First-principles data

compound	symmetry	case	theory	remark	result
short-circuited TiN(111)/Hf0.5Zr0.5O2(001)/TiN(111) capacitor with a polar Pca2_1 film and Ti-terminated electrodes	-	N = 8 cation planes, ordered alloy, strained rock-salt TiN fitted to the film, atomically sharp single-domain model, polarization referenced to cubic fluorite, Ru replacing the electrode metal in the plane touching the top interface, polarization directed toward the top interface	RPBE on r²SCAN+rVV10 geometries	the same calculation in HSE06 missed its lab check	conduction-band offset from the electrode Fermi level (P away from the interface) 1.00 eV; electron barrier height for polarization directed toward the interface 2.47 eV; p-type Schottky barrier with polarisation pointing away from the interface 3.21 eV; φ_Bp at the interface where P points from the film into the electrode 1.75 eV
NiSi(010) surface step SiH3F(ad) → SiH2F(ad) + H(ad) (Ni/Si-terminated, cell edges b < a < c)	-	-	rev-vdW-DF2	this method missed its lab check; the barrier may be too low, as DFT didn't follow the whole path	activation energy from the adsorbed reactant 0.14 eV; saddle-point energy with respect to the gaseous reactant -0.76 eV
nitrogen-containing SiO2 on the (001) surface of silicon	-	O atom (bonded to 2 Si at 1.55 to 1.70 Å with an angle of 166°; 1.6 Å from the defect's centre; 5.4 Å into the amorphous SiO2 from the other interface) at a Si dangling bond (backed by three O) (charge +1; 5.6 Å into the amorphous SiO2 from the interface) in a stack	hybrid DFT (HSE06)	one small model of the interface	ground-state intrinsic atomic orbital (IAO) charge on the oxygen atom -0.86 e
single W adatom on Mo(110) with Ga in a quarter of its top layer	-	-	transition-state theory on RPBE with r²SCAN+rVV10's prefactor	not checked against measurements; the added element's arrangement is assumed	hop frequency per pathway in the easiest direction at 25 °C 2.8e-14 s⁻¹; hop frequency per pathway in the easiest direction at 100 °C 4.2e-09 s⁻¹; hop frequency per pathway in the easiest direction at 250 °C 0.0033 s⁻¹; hop frequency per pathway in the easiest direction at 400 °C 6.1 s⁻¹
indium gallium oxide (amorphous, 1 In per 5 Ga)	-	O atom (neighbours Ga at 1.88 Å (which has 5 O), Ga at 1.88 Å (4 O), Ga at 2.06 Å (5 O)), defect-free, melt-quenched sample 5, broadened by 1 eV, energy scale aligned to the experimental peak of ZnO	r²SCAN with half a core hole	such values missed their lab check; a learned potential made the glass	onset energy of the oxygen K-edge NEXAFS spectrum at the 0.25 Mb level 532.71 eV; centre of gravity of the oxygen K-edge X-ray absorption spectrum over 528–548 eV 539.54 eV; 1st peak energy in O K-XANES (of 3 peaks) 534.4 eV; photon energy of O K-edge absorption peak 2 of 3 540.9 eV; energy of the 3rd of 3 peaks in the O K-edge XAS spectrum 544.6 eV
bare rhodium (111) substrate	-	band of the symmetric Rh-C stretch of C bonded to O and three Rh (mixed with the skeletal bend at Rh bonded to C and 9 Rh; motion of the slab's own bonds; one mode per cell) at the reacting site after the step CoCp(CO)2 → Co(C5H5)(CO)* + CO*, simulation cell of 1.0 nm²	r²SCAN+rVV10	not checked against measurements; the product may have lower forms	infrared intensity per cell for polarization perpendicular to the surface 0.0 km/mol
the reaction SiHCl3* → SiHCl2* + Cl* on Si-terminated tetragonal WSi2(112) precovered with 8.0 Cl per nm²	-	1.24 nm² cell	optB88-vdW//rev-vdW-DF2	the same calculation in rev-vdW-DF2 missed its lab check on clean surfaces' barriers; the surface itself rearranges; the layer rearranges into a lower form than its reference; the layer has a lower arrangement that the search missed; counts from the reactant's rearranged layer; the top may be too high, as its layer is in a higher form than the reactant's; may include a further rebuilding of the surface	activation energy from the adsorbed reactant 3.79 eV
α-cristobalite SiO2(101) surface with 4.9 single silanol groups/nm²	-	reaction Zr-O-H* + Zr(NMe2)4 → Zr-O-Zr(NMe2)3* + HNMe2 (next cycle's ligand exchange; following O-H* + ZrCl4 → O-ZrCl3* + HCl and then O-ZrCl3* + H2O → O-ZrCl2(OH)* + HCl and then O-ZrCl2(OH)* + H2O → O-ZrCl(OH)2* + HCl and then O-ZrCl(OH)2* + H2O → O-Zr(OH)3* + HCl; the grafted Zr is bonded to one O and one OH of the surface), simulation cell of area 1.63 nm²	r²SCAN+rVV10	-	highest occupied orbital energy E_HOMO of the reacted slab (vacuum level at zero, any gaseous product desorbed) -4.92 eV; slab ε_LUMO referenced to the vacuum level (after the step, any evolved gas removed) -1.51 eV; outward dipole of the supercell after the reaction and removal of any gaseous by-product, minus that of the pre-reaction surface 0.06 e Å
amorphous In-Ga-Zn oxide (In:Ga:Zn = 5:1:3)	-	O atom (of those within 4 Å) whose 1s level changes most at interstitial H (charge -1)	r²SCAN ΔSCF	not checked against measurements; a learned potential made the glass; without the cell's charged background, about 0.2 eV higher per unit of positive charge; some sites include a lasting rearrangement of the glass; most sites probably have a lower form	O 1s core-level shift (CLS) averaged over 24 sites and referenced to the mean O binding energy in the defect-free film -0.38 eV; minimum ΔE_B(O 1s) over 24 sites, referenced to the mean for O in the defect-free film -0.94 eV; highest O 1s core-level shift among 24 sites, relative to the mean O 1s binding energy of the defect-free film 0.43 eV; ΔBE(O 1s) vs. the defect-free film's O mean, avg. of the 3 sites bonded to 2 In + 1 Zn -0.66 eV; ΔBE(O 1s) vs. the defect-free film's O mean, avg. of the 5 sites bonded to 2 In + 2 Zn -0.50 eV; ΔBE(O 1s) vs. the defect-free film's O mean, avg. of the 3 sites bonded to 3 In + 1 Zn -0.68 eV
non-crystalline HfO2 layer over a non-crystalline In3GaZn2O8 underlayer	-	Zn atom (bonded to 2 O at 1.96 to 2.06 Å and 1 Hf at 3.06 Å; 1.5 Å from the defect's centre; 1.0 Å into the amorphous In3GaZn2O8 from the interface) at an O vacancy (charge 0; 0.1 Å into the amorphous HfO2 from the interface) in a stack	hybrid DFT (HSE06)	one small model of the interface	ground-state intrinsic atomic orbital (IAO) charge on the zinc atom 1.04 e
HfSiO4	I41/amd	Al on Si's site next to Al on Si's site, charge 0, C1 symmetry, atom: the defect's Al, with 4 O as neighbours	PBEsol at r²SCAN's lattice	-	Einstein wavenumber ν̃_E in the stiffest direction with the remaining atoms held fixed 685 cm^-1
Al2O3 on (0001)-oriented Al0.25Ga0.75N	-	O atom (bonded to 2 Al at 1.84 to 1.87 Å and 1 Ga at 1.85 Å; 3.0 Å from the defect's centre; 0.8 Å into the amorphous Al2O3 from the interface at the Ga face (0001) of Al0.25Ga0.75N) at a Ga dangling bond (backed by three N) with added OH (charge 0; 0.3 Å into the amorphous Al2O3 from the interface at the Ga face (0001) of Al0.25Ga0.75N) in a stack	r²SCAN ΔSCF on HSE06 geometries	atoms' shifts narrowly missed their lab check; one small model of the interface; the glass has partly ordered	ΔE_B(O 1s) referenced to the average line position inside the a-Al2O3 layer without the defect -0.28 eV